Calculated properties

According to r2SCAN+rVV10, LaHfAs2 in R-3m has a mean atomic volume of 24 Å^3/atom. At the HISS level, Ni2AuCu3 in P4/mmm shows a mean atomic volume of 12 Å^3/atom. At the r²SCAN level, V3Zn in Pm-3n shows a VRH Poisson's ratio of 0.405, an aggregate compressional wave velocity VP of 5.745 km/s, an aggregate shear-wave velocity VS of 2.292 km/s and a Debye temperature derived from elastic moduli of 326.6 K. According to r²SCAN, Ga2BiPO8 in Cmmm has a heat of formation of -1.6 eV atom⁻¹. According to PET-OMat-S (machine-learned potential), MgZrN2 in I41/amd has a wavenumber of the lowest-lying optical phonon at the Brillouin zone centre (negative if imaginary) of 172.9 cm-1. According to HSE06, BaAgSn in P63/mmc (remark: without LO-TO splitting) has a top zone-centre optical mode of 152 cm-1. According to r2SCAN+rVV10, Zr3S4Te2 in P-3m1 (-0.5% (0001) biaxial strain) has a unit cell dimension a of 3.749 Å, a lattice constant c of 18.70 Å, a mass density of 4.793 g cm⁻³, a mean NN distance of 2.636 Å, a d_min(Te–first shell) of 2.903 Å and a longest center-to-vertex distance in the Te coordination polyhedron of 2.903 Å. According to HSE06, PtAgCu2 in Cmmm has a calculated bandgap energy of 0.0 eV.